Simulation summary

tetragonal (P42/nmc) Hf0.25Zr0.75O2 with Y on 6.25% of the cation sites and compensating vacancies on 1.56% of the O sites, stress-free, one quasi-random Zr23Hf7Y2O63 cell | DFT (LDA) (remark: the same calculation in r2SCAN+rVV10 missed its lab check) | mean static permittivity (at fixed strain) 37.5 | lowest principal static permittivity (at fixed strain) 23.2 | middle principal static permittivity (at fixed strain) 42.5 | highest principal static permittivity (at fixed strain) 46.9
orthorhombic Pca21 ZrO₂ in which Al atoms clustered next to one another take 12.5% of the metal sites and 3.12% of the O atoms are removed to balance the charge, Zr₂₈Al₄O₆₂ cell at its equilibrium lattice parameters | DFT (PBEsol) | mean static permittivity (at fixed strain) 28.8 | static permittivity along the long axis a (at fixed strain) 21.5 | static permittivity along b (at fixed strain) 29.0 | static permittivity along the polar axis c (at fixed strain) 36.0
gadolinium-doped tetragonal Hf₀.₇₅Zr₀.₂₅O₂ (space group P42/nmc) with Gd on 12.5% of its cation sites and compensating vacancies on 3.12% of its O sites, no applied stress, one SQS realization with cell contents Hf₂₁Zr₇Gd₄O₆₂ | r2SCAN+rVV10 (remark: this method missed its lab check; the cell is held, and may deform if free; linear only in small fields; nearer to cubic than to tetragonal) | mean static permittivity (at fixed strain) 33.9 | lowest principal static permittivity (at fixed strain) 29.6 | middle principal static permittivity (at fixed strain) 32.0 | highest principal static permittivity (at fixed strain) 40.1
cell of 16 BaO formula units in the NaCl structure with 1 Mg substituting for Ba, R3m, fully optimized at zero pressure, pseudocubic axes ordered a ≤ b ≤ c, single-domain fixed-cell response at 0 K | DFT (PBEsol) (remark: the same calculation in r2SCAN+rVV10 missed its lab check; the cell is polar, so this may be a frozen ferroelectric's response) | mean static permittivity 51.0 | static permittivity along a 51.0 | static permittivity along b 51.0 | static permittivity along c 51.0
P21/c HfO₂ with 3.12% of the cations replaced by Mg and 6.25% by Ta, no applied stress, one SQS realization with cell contents Hf₂₉Ta₂MgO₆₄ | DFT (r2SCAN) | mean static permittivity (at fixed strain) 18.2 | lowest principal static permittivity (at fixed strain) 14.9 | middle principal static permittivity (at fixed strain) 18.9 | highest principal static permittivity (at fixed strain) 20.7
Tm-doped monoclinic Hf₀.₅Zr₀.₅O₂ (P21/c) with Tm on 12.5% of cation sites and charge-compensating vacancies on 3.12% of O sites, no applied stress, one SQS realization with cell contents Hf₁₄Zr₁₄Tm₄O₆₂ | DFT (PBEsol) | mean static permittivity (at fixed strain) 18.8 | lowest principal static permittivity (at fixed strain) 16.2 | middle principal static permittivity (at fixed strain) 19.2 | highest principal static permittivity (at fixed strain) 21.0
perovskite BaTiO3 with 1 Mg for Ti and 2 La for Ba in 8 formula units, lowest arrangement found, stress-free, space group Cm, pseudocubic axes a ≤ b ≤ c, single domain at 0 K and fixed strain | DFT (PBEsol) (remark: the same calculation in r2SCAN+rVV10 missed its lab check; a very soft mode makes the permittivity uncertain along one axis; functionals disagree on whether it's polar; the cell is polar, so this may be a frozen ferroelectric's response) | mean static permittivity 211 | static permittivity along a 520 | static permittivity along b 55.8 | static permittivity along c 55.8
o-HfO₂ (Pca21) with 6.25 cation % La filled layer by layer into adjacent cation planes stacked along [001] and compensating vacancies at 1.56% of the O positions, Hf₃₀La₂O₆₃ cell at its equilibrium lattice parameters | DFT (PBEsol) | mean static permittivity (at fixed strain) 23.3 | static permittivity along the long axis a (at fixed strain) 20.9 | static permittivity along b (at fixed strain) 24.9 | static permittivity along the polar axis c (at fixed strain) 24.0
Nb-substituted BaZrO₃ perovskite (2 Nb replacing Zr, 1 Ba vacancy, 8-f.u. cell), lowest-energy arrangement found, stress-free relaxation, SG R3̄m, pseudocubic axes chosen so a ≤ b ≤ c, single domain at 0 K with strain fixed | r2SCAN+rVV10 with PBEsol's Born charges and ε∞ (remark: this method missed its lab check) | mean static permittivity 77.1 | static permittivity along a 77.1 | static permittivity along b 77.1 | static permittivity along c 77.1
a (110) superlattice of rock-salt MgO and ZnO, 2 and 1 cation planes in turn, stress-free, space group Immm, pseudocubic axes a ≤ b, single domain at 0 K and fixed strain | DFT (LDA) (remark: not checked against measurements; r2SCAN+rVV10 misses the rise in permittivity seen in real (Be,Mg)O films) | mean static permittivity 12.9 | static permittivity normal to the layers 12.2 | static permittivity along a 13.0 | static permittivity along b 13.0 | static permittivity along c 12.7
perovskite cell of 8 BaTiO₃ units with co-substitution of 6 Ba by Nd and 6 Ti by Al, one quasi-random cell, stress-free, space group Ama2, pseudocubic axes a ≤ b ≤ c, single domain at 0 K and fixed strain | r2SCAN+rVV10 with PBEsol's Born charges and ε∞ (remark: this method missed its lab check) | mean static permittivity 32.9 | static permittivity along a 36.6 | static permittivity along b 31.0 | static permittivity along c 31.0
silver-doped tetragonal HfO₂ (space group P42/nmc) with Ag on 6.25% of its cation sites and compensating vacancies on 4.69% of its O sites, no applied stress, one SQS realization with cell contents Hf₃₀Ag₂O₆₁ | DFT (PBEsol) (remark: the same calculation in r2SCAN+rVV10 missed its lab check; the tetragonal cell is distorted, and is tetragonal only on average) | mean static permittivity (at fixed strain) 27.6 | lowest principal static permittivity (at fixed strain) 23.8 | middle principal static permittivity (at fixed strain) 26.3 | highest principal static permittivity (at fixed strain) 32.7